Task: estimate the RPBE on rescaled r²SCAN geometries result for an interstitial O atom (O_i) in cubic Ag (Fm-3m) (1 bar O2 atmosphere, in the absence of compound formation) (remark: the same calculation in r2SCAN missed its lab check on heats of solution).
Answer: log₁₀ solubility of O (O/host atomic ratio) at 100 °C -11.2, log₁₀ solubility of O (O/host atomic ratio) at 400 °C -8.1 and log₁₀ solubility of O (O/host atomic ratio) at 800 °C -6.7

Task: estimate the r²SCAN+rVV10 on rescaled r²SCAN geometries result for an interstitial O atom (O_i) in hexagonal TaN (P-62m) (1 bar O2 atmosphere, in the absence of compound formation) (remark: not checked against measurements; beyond the dilute limit, so only a formal value).
Answer: log₁₀ solubility of O (O/host atomic ratio) at 100 °C 27.7, log₁₀ solubility of O (O/host atomic ratio) at 400 °C 13.0 and log₁₀ solubility of O (O/host atomic ratio) at 800 °C 6.2

Task: estimate the r²SCAN+rVV10 on rescaled r²SCAN geometries result for an interstitial O atom (O_i) in cubic TiN (Fm-3m) (1 bar O2 atmosphere, in the absence of compound formation) (remark: not checked against measurements).
Answer: log₁₀ solubility of O (O/host atomic ratio) at 100 °C -31.8, log₁₀ solubility of O (O/host atomic ratio) at 400 °C -19.9 and log₁₀ solubility of O (O/host atomic ratio) at 800 °C -14.4

Task: estimate the RPBE on rescaled r²SCAN geometries result for an interstitial O atom (O_i) in cubic Pd (Fm-3m) (p(H2O) = p(H2) = 1 bar, assuming no compound formation) (remark: the same calculation in r2SCAN missed its lab check on heats of solution; run without spin, though r2SCAN would give the crystal moments).
Answer: log₁₀ solubility of O (O/host atomic ratio) at 100 °C -44.4, log₁₀ solubility of O (O/host atomic ratio) at 400 °C -25.5 and log₁₀ solubility of O (O/host atomic ratio) at 800 °C -16.6

Q: What does r2SCAN meta-GGA give for interstitial O in NiAl (Pm-3m) (under 1 bar each of H2O and H2, if no compound forms) (remark: not checked against measurements)?
A: The log₁₀ solubility of O (O/host atomic ratio) at 100 °C is -24.6, the log₁₀ solubility of O (O/host atomic ratio) at 400 °C is -13.9 and the log₁₀ solubility of O (O/host atomic ratio) at 800 °C is -8.7.

Q: What does r²SCAN+rVV10 on rescaled r²SCAN geometries give for an interstitial O atom (O_i) in cubic V (Im-3m) (p(H2O) = p(H2) = 1 bar, assuming no compound formation) (remark: the same calculation in r2SCAN missed its lab check on heats of solution; run without spin, though r2SCAN would give the crystal moments; beyond the dilute limit, so only a formal value)?
A: The log₁₀ solubility of O (O/host atomic ratio) at 100 °C is 33.5, the log₁₀ solubility of O (O/host atomic ratio) at 400 °C is 17.8 and the log₁₀ solubility of O (O/host atomic ratio) at 800 °C is 10.7.

Q: What does RPBE on rescaled r²SCAN geometries give for an interstitial O atom (O_i) in cubic Rh (Fm-3m) (1 bar O2 atmosphere, in the absence of compound formation) (remark: the same calculation in r2SCAN missed its lab check on heats of solution)?
A: The log₁₀ solubility of O (O/host atomic ratio) at 100 °C is -24.4, the log₁₀ solubility of O (O/host atomic ratio) at 400 °C is -15.6 and the log₁₀ solubility of O (O/host atomic ratio) at 800 °C is -11.5.